GGA-PBEsol gives NiLaP (P63/mmc) (r2SCAN structure) an average Fermi velocity of 2.93 ×10⁵ m/s.
r2SCAN+SOC gives RhTi2 (I4/mmm) (r2SCAN structure) an average Fermi velocity of 4.88 ×10⁵ m/s.
GGA-PBEsol gives Nb5Cu4Si4 (I4/m) (r2SCAN structure) an average Fermi velocity of 3.46 ×10⁵ m/s.
r2SCAN+SOC predicts that MnP-type zirconium monotelluride (r2SCAN structure, axes b < c < a) has an average Fermi velocity of 3.32 ×10⁵ m/s.
r2SCAN+SOC gives Pt5SiSb (P4/mmm) (r2SCAN structure) an average Fermi velocity of 4.30 ×10⁵ m/s.
GGA-PBEsol predicts that kingstonite (Rh3S4) (r2SCAN structure, axes c < a < b) has an average Fermi velocity of 2.50 ×10⁵ m/s.
r2SCAN+SOC gives PbAu2P2 (Cmcm) (r2SCAN structure, axes a < c < b) an average Fermi velocity of 7.35 ×10⁵ m/s.
r2SCAN+SOC predicts that Nb4SrO6 (P4/mmm) (r2SCAN structure) has an average Fermi velocity of 4.95 ×10⁵ m/s.
LAK predicts that C15 Os2La (r2SCAN structure) has an average Fermi velocity of 4.05 ×10⁵ m/s.
r2SCAN+SOC gives Pt2LuSi (Pnma) (r2SCAN structure, axes c < b < a) an average Fermi velocity of 4.20 ×10⁵ m/s.
r2SCAN+SOC gives CeCo4B4-type Rh4LuB4 (r2SCAN structure) an average Fermi velocity of 3.84 ×10⁵ m/s.
GGA-PBEsol gives SnMg3 (P63/mmc) (r2SCAN structure) an average Fermi velocity of 9.06 ×10⁵ m/s.
r2SCAN meta-GGA gives In4NiLa (Cmcm) (r2SCAN structure, axes a < c < b) an average Fermi velocity of 6.76 ×10⁵ m/s.
HSE06 hybrid DFT gives D022 Pd3Nb (I4/mmm) (r2SCAN structure) an average Fermi velocity of 6.88 ×10⁵ m/s.
HSE06 hybrid DFT predicts that Nb3Si2 (P4/mbm) (r2SCAN structure) has an average Fermi velocity of 5.17 ×10⁵ m/s.
LAK predicts that Ni2Hf3Si3 (Cmcm) (r2SCAN structure, axes a < b < c) has an average Fermi velocity of 4.25 ×10⁵ m/s.